{"compound": "Mn4Co2GeSi", "space_group": "P-4m2", "method": "r²SCAN", "real part of the dielectric constant at a wavelength of 633 nm": 6.9, "optical dielectric constant (imaginary part, 633 nm)": 29}
{"compound": "Hf4Co4Si7", "space_group": "I4/mmm", "method": "r²SCAN", "imaginary part of the dielectric constant due to interband transitions at 3 eV": 15, "imaginary part of the dielectric constant due to interband transitions at 5 eV": 12}
{"compound": "C10H10Cl2N2Pd", "space_group": "C2/c", "method": "r2SCAN+rVV10", "nitrogen 2p occupation number per atom": 3.5, "occupied N 2p band center relative to the valence band maximum [eV]": -5.41, "hydrogen 1s occupation number per atom": 0.7, "occupied H 1s band center relative to the valence band maximum [eV]": -6.13, "palladium 4d occupation number per atom": 8.7, "occupied Pd 4d band center relative to the valence band maximum [eV]": -1.52}
{"compound": "Sr2CaAsN", "space_group": "P4/mmm", "method": "r2SCAN+rVV10 shifted to the HSE06 gap", "long-wavelength limit of the optical refractive index n∞": 2.74, "ion-clamped dielectric constant": 7.52, "index of refraction at 589 nm": 3.22, "long-wavelength Δn": 0.165, "birefringence at 589 nm": 0.095, "optical absorption edge at 1 μm⁻¹ (direct transitions only) [eV]": 1.00}
{"compound": "RbSn2Br5", "space_group": "I4/mcm", "method": "r2SCAN+rVV10", "energy offset between the first and second valence bands [eV]": 0.00}
{"compound": "Ca3ScNi8", "space_group": "R3m", "method": "r²SCAN", "Sc magnetic moment [Bohr magnetons]": -0.06}
{"compound": "CsGaO2", "space_group": "Cmce", "method": "HSE", "calculated energy band gap [eV]": 4.76}
{"compound": "Mg2AgGa5", "space_group": "I4/mmm", "method": "r²SCAN", "Drude plasma frequency [eV]": 8.42, "rms Fermi velocity ⟨v_F²⟩^(1/2) [×10⁵ m/s]": 11.9, "λ × ρ0 [×10⁻¹⁶ Ω m²]": 8.65, "smallest intraband plasma frequency [eV]": 8.14, "plasma frequency along the direction where it is highest [eV]": 8.96, "resistivity–mean free path product along the best axis [×10⁻¹⁶ Ω m²]": 7.72}
{"compound": "Y3Ga5SiO14", "space_group": "P3", "method": "r²SCAN", "atomic volume [Å3/atom]": 11.9}
{"compound": "Tl3Bi2CrS6", "space_group": "C2/m", "method": "r2SCAN+rVV10", "atomic volume [Å3/atom]": 24.5}
{"compound": "Sr3Ta2O7", "space_group": "I4/mmm", "method": "r²SCAN", "450 nm reflectance [%]": 4, "550 nm reflectance [%]": 16, "633 nm reflectance [%]": 66, "650 nm reflectance [%]": 65}
{"compound": "LaPd2AlSn", "space_group": "P4/nmm", "method": "r²SCAN", "average Bader charge of La [e]": 1.61, "average Bader charge of Pd [e]": -1.58, "average Bader charge of Al [e]": 1.50, "average Bader charge of Sn [e]": 0.06}